Q: What does harmonic transition-state theory on rev-vdW-DF2 give for the reaction Mo(N(CH3)2)4* → Mo(CH3NCH2)(N(CH3)2)3* + H* on Si-terminated hexagonal MoSi2(10-11) (remark: this method missed its lab check on barriers; the barrier may be too low, as DFT didn't follow the whole path)?
A: The log10 of the forward rate constant in s⁻¹ at 200 °C is 4.8, the log10 of the forward rate constant in s⁻¹ at 300 °C is 6.6, the log10 of the forward rate constant in s⁻¹ at 400 °C is 7.8, the log10 of the backward rate constant in site⁻¹ s⁻¹ at 300 °C and unit coverages is 2.3 and the log10 γ at 300 °C, γ = reaction probability per gas-surface collision is 0.0.

Q: What does harmonic transition-state theory on RPBE//rev-vdW-DF2 give for the loss of one H atom from adsorbed CH3N(C)CH2 to the W(110) surface, leaving CH3N(C)CH* and H*?
A: The log10 of the forward rate constant in s⁻¹ at 200 °C is 8.8, the log10 of the forward rate constant in s⁻¹ at 300 °C is 9.5, the log10 of the forward rate constant in s⁻¹ at 400 °C is 10.1 and the log10 of the backward rate constant in site⁻¹ s⁻¹ at 300 °C and unit coverages is 4.9.

Q: What does harmonic transition-state theory on rev-vdW-DF2 give for the reaction CH3CH2CH2* → CH3CH2CH* + H* on Ni-terminated δ-Ni2Si(100) (axes b < a < c) (remark: this method missed its lab check on barriers)?
A: The log10 of the forward rate constant in s⁻¹ at 200 °C is 7.6, the log10 of the forward rate constant in s⁻¹ at 300 °C is 8.6, the log10 of the forward rate constant in s⁻¹ at 400 °C is 9.3 and the log10 of the backward rate constant in site⁻¹ s⁻¹ at 300 °C and unit coverages is 10.3.

Task: estimate the harmonic transition-state theory on r²SCAN+rVV10//rev-vdW-DF2 result for the reaction Ru(Me-amd)(CO)* → Ru(CO)* + Me-amd* on Ru(10-15) (Me-amd: N,N'-dimethylacetamidinate) (remark: the same calculation in rev-vdW-DF2 missed its lab check on barriers).
Answer: log10 of the forward rate constant in s⁻¹ at 200 °C 7.7, log10 of the forward rate constant in s⁻¹ at 300 °C 8.7, log10 of the forward rate constant in s⁻¹ at 400 °C 9.4 and log10 of the backward rate constant in site⁻¹ s⁻¹ at 300 °C and unit coverages 5.5

Q: What does harmonic transition-state theory on RPBE//rev-vdW-DF2 give for the reaction IrO(hfac)* → Ir(hfac)* + O* on Ir(111) (hfac: hexafluoroacetylacetonate)?
A: The log10 of the forward rate constant in s⁻¹ at 200 °C is 13.0, the log10 of the forward rate constant in s⁻¹ at 300 °C is 13.1, the log10 of the forward rate constant in s⁻¹ at 400 °C is 13.1 and the log10 of the backward rate constant in site⁻¹ s⁻¹ at 300 °C and unit coverages is -1.5.

Task: estimate the harmonic transition-state theory on rev-vdW-DF2 result for the reaction HCOOH* → HCOO* + H* on Rh(111) precovered with 6.0 Cl per nm² (1.01 nm² cell) (remark: this method missed its lab check on clean surfaces' barriers).
Answer: log10 of the forward rate constant in s⁻¹ at 200 °C 8.8, log10 of the forward rate constant in s⁻¹ at 300 °C 9.6, log10 of the forward rate constant in s⁻¹ at 400 °C 10.1 and log10 of the backward rate constant in site⁻¹ s⁻¹ at 300 °C and unit coverages 7.8

Q: What does harmonic transition-state theory on optB88-vdW//rev-vdW-DF2 give for the reaction SiCl3CH3* → CH3* + SiCl3* on Ni(111) (remark: the same calculation in rev-vdW-DF2 missed its lab check on barriers; the path may rise further; only an estimate, as no saddle converged; further bonds break past the saddle)?
A: The log10 of the forward rate constant in s⁻¹ at 200 °C is 7.7, the log10 of the forward rate constant in s⁻¹ at 300 °C is 8.4, the log10 of the forward rate constant in s⁻¹ at 400 °C is 8.9, the log10 of the backward rate constant in site⁻¹ s⁻¹ at 300 °C and unit coverages is 4.0 and the log10 γ at 300 °C, γ = reaction probability per gas-surface collision is -2.6.

Q: What does harmonic transition-state theory on r²SCAN+rVV10//rev-vdW-DF2 give for the reaction Al(hfac)(CH3)* → Al(hfac)* + CH3* on Al-terminated θ-CuAl2(001) (hfac: hexafluoroacetylacetonate) (remark: the same calculation in rev-vdW-DF2 missed its lab check on barriers)?
A: The log10 of the forward rate constant in s⁻¹ at 200 °C is -2.1, the log10 of the forward rate constant in s⁻¹ at 300 °C is 0.5, the log10 of the forward rate constant in s⁻¹ at 400 °C is 2.3 and the log10 of the backward rate constant in site⁻¹ s⁻¹ at 300 °C and unit coverages is 8.0.

Q: What does harmonic transition-state theory on r²SCAN+rVV10//rev-vdW-DF2 give for the reaction MoCp(CO)2(NO)* → MoCp(CO)(NO)* + CO* on Mo(111) (remark: the same calculation in rev-vdW-DF2 missed its lab check on barriers; it probably has a faster way to split)?
A: The log10 of the forward rate constant in s⁻¹ at 200 °C is 11.8, the log10 of the forward rate constant in s⁻¹ at 300 °C is 12.0, the log10 of the forward rate constant in s⁻¹ at 400 °C is 12.2, the log10 of the backward rate constant in site⁻¹ s⁻¹ at 300 °C and unit coverages is 10.0 and the log10 γ at 300 °C, γ = reaction probability per gas-surface collision is 0.0.

Task: estimate the harmonic transition-state theory on RPBE//rev-vdW-DF2 result for the elementary step Si3H8* → SiH3SiHSiH3* + H* over the silicon-terminated (021) facet of C49-phase TiSi2 (axis convention a < c < b) (remark: an adsorbate has partly split; further bonds break past the saddle; the reactant is unbound in this method, so this means little).
Answer: log10 of the forward rate constant in s⁻¹ at 200 °C 12.0, log10 of the forward rate constant in s⁻¹ at 300 °C 12.1 and log10 of the forward rate constant in s⁻¹ at 400 °C 12.1

Task: estimate the harmonic transition-state theory on r²SCAN+rVV10//rev-vdW-DF2 result for the reaction Ni(CH2CHCH2)(Cp)* + H* → Ni(CH2CHCH2)* + CpH* on Ni/Si-terminated NiSi(111) (remark: the same calculation in rev-vdW-DF2 missed its lab check on barriers; the path may rise further; the barrier may be far too high, as the path may not begin at the reactant's lowest pose; only an estimate, as no saddle converged).
Answer: log10 of the forward rate coefficient in s⁻¹ per surface site at 200 °C, for unit coverages of the reactants -5.8, log10 of the forward rate coefficient in s⁻¹ per surface site at 300 °C, for unit coverages of the reactants -2.5, log10 of the forward rate coefficient in s⁻¹ per surface site at 400 °C, for unit coverages of the reactants -0.2 and log10 of the backward rate constant in site⁻¹ s⁻¹ at 300 °C and unit coverages -19.1

Q: What does harmonic transition-state theory on RPBE//rev-vdW-DF2 give for surface decomposition of CH3N* to CH3* + N* on the Si termination of CoSi2(111) (remark: the surface itself rearranges)?
A: The log10 of the forward rate constant in s⁻¹ at 200 °C is -12.7, the log10 of the forward rate constant in s⁻¹ at 300 °C is -8.2 and the log10 of the forward rate constant in s⁻¹ at 400 °C is -5.1.

Q: What does harmonic transition-state theory on r²SCAN+rVV10//rev-vdW-DF2 give for the reaction CH3O* → CH3* + O* on Si-terminated Mo3Si(110) (remark: the same calculation in rev-vdW-DF2 missed its lab check on barriers)?
A: The log10 of the forward rate constant in s⁻¹ at 200 °C is -4.6, the log10 of the forward rate constant in s⁻¹ at 300 °C is -1.4, the log10 of the forward rate constant in s⁻¹ at 400 °C is 0.8 and the log10 of the backward rate constant in site⁻¹ s⁻¹ at 300 °C and unit coverages is -8.1.

Task: estimate the harmonic transition-state theory on rev-vdW-DF2 result for the reaction SiH2I2* → SiH2I* + I* on Ru/Si-terminated CsCl-type RuSi(110) (remark: this method missed its lab check on barriers; it probably has a faster way to split; only an estimate, as no saddle converged).
Answer: log10 of the forward rate constant in s⁻¹ at 200 °C 11.3, log10 of the forward rate constant in s⁻¹ at 300 °C 11.6, log10 of the forward rate constant in s⁻¹ at 400 °C 11.8, log10 of the backward rate constant in site⁻¹ s⁻¹ at 300 °C and unit coverages 5.7 and log10 γ at 300 °C, γ = reaction probability per gas-surface collision 0.0

Task: estimate the harmonic transition-state theory on rev-vdW-DF2 result for Al–F bond cleavage in Al(N(CH3)2)F* to give Al(N(CH3)2)* + F* on Al-terminated γ-TiAl(110) (remark: this method missed its lab check on barriers).
Answer: log10 of the forward rate constant in s⁻¹ at 200 °C 2.5, log10 of the forward rate constant in s⁻¹ at 300 °C 4.3, log10 of the forward rate constant in s⁻¹ at 400 °C 5.5 and log10 of the backward rate constant in site⁻¹ s⁻¹ at 300 °C and unit coverages 11.2

Task: estimate the harmonic transition-state theory on optB88-vdW//rev-vdW-DF2 result for surface decomposition of AlHBr* to AlBr* + H* on the Al termination of Al3Ti(110) (remark: the same calculation in rev-vdW-DF2 missed its lab check on barriers).
Answer: log10 of the forward rate constant in s⁻¹ at 200 °C 9.8, log10 of the forward rate constant in s⁻¹ at 300 °C 10.4, log10 of the forward rate constant in s⁻¹ at 400 °C 10.9 and log10 of the backward rate constant in site⁻¹ s⁻¹ at 300 °C and unit coverages 11.0